Computed values

When LaNbO4 (F-43m, cubic) is calculated with r2SCAN, the static dielectric constant is 4.9. In experiments on LaNbO4 (C2/c), the static permittivity is 19.3 (microwave dielectric ceramic). When K2NaVO8 (I-42m, tetragonal) is calculated with r2SCAN, the static dielectric constant is 16.5. We ran r2SCAN on Zn4InGaO7 (P6_3/mmc, hexagonal) and found that its static dielectric constant is 10.2. When InTaO4 (C2/m, monoclinic) (+0.75% uniaxial strain along [010]) is calculated with r2SCAN, the static dielectric constant is 15.3.